DFT results

Formula; Method; Remark; Result
RuAl (110)/HfO2 (210) (polar orthorhombic hafnia structure) interface; r²SCAN+rVV10 with HSE06 band edges; -; E_c − E_F at the interface 2.65 eV
hexagonal MoC (10-10) on cubic GaSb (100); r²SCAN+rVV10 with HSE06 band edges; this method failed a lab check: a barrier's change between two metals on one substrate; "E_c − E_F at the interface 0.571 eV; E_F − E_v at the interface 0.0432 eV"
MAX-phase Ti2AlN (0001) on InSe (0001) (P-6m2); r²SCAN+rVV10 with HSE06 band edges; this method failed a lab check: a barrier's change between two metals on one substrate; "E_c − E_F at the interface 0.588 eV; E_F − E_v at the interface 0.513 eV"
Pm-3m TmTl(110) on P21/m HfS3(001); r²SCAN+rVV10 with HSE06 band edges; "this method failed a lab check: a barrier's change between two metals on one substrate; 4f levels left out"; "E_c − E_F at the interface 0.0825 eV; E_F − E_v at the interface 1.86 eV"
hexagonal Zr5Si3 (10-10) on cubic CaS (100); r²SCAN+rVV10 with HSE06 band edges; this method failed a lab check: a barrier's change between two metals on one substrate; "E_c − E_F at the interface 0.258 eV; E_F − E_v at the interface 3.14 eV"
cubic CoSi2 (110) on pyrochlore La2Zr2O7 (110); r²SCAN+rVV10 with HSE06 band edges; this method failed a lab check: a barrier's change between two metals on one substrate; "E_c − E_F at the interface 2.04 eV; E_F − E_v at the interface 3.51 eV"
Pm-3n Nb3Te(110) on C2/c Ta2O5(100); r²SCAN+rVV10 with HSE06 band edges; this method failed a lab check: a barrier's change between two metals on one substrate; "E_c − E_F at the interface 0.312 eV; E_F − E_v at the interface 4.37 eV"
hexagonal Ru (0001) on orthorhombic Ag2GeO3 (010); r²SCAN+rVV10 with HSE06 band edges; this method failed a lab check: a barrier's change between two metals on one substrate; "E_c − E_F at the interface -0.0148 eV; E_F − E_v at the interface 1.25 eV"
fcc Ag (111) on rhombohedral B6As (0001); r²SCAN+rVV10 with HSE06 band edges; this method failed a lab check: a barrier's change between two metals on one substrate; "E_c − E_F at the interface 1.58 eV; E_F − E_v at the interface 1.81 eV"
Rh (111)/SrMoO4 (001) (scheelite type) interface; r²SCAN+rVV10 with HSE06 band edges; -; E_c − E_F at the interface 1.31 eV
rutile RuO2 (100) on cubic SrTiO3 (110); r²SCAN+rVV10 with HSE06 band edges; this method failed a lab check: a barrier's change between two metals on one substrate; "E_c − E_F at the interface 1.21 eV; E_F − E_v at the interface 2.12 eV"
Ni (111)/SrHfO3 (001) (orthorhombic perovskite type) interface; r²SCAN+rVV10 with HSE06 band edges; -; E_c − E_F at the interface 2.28 eV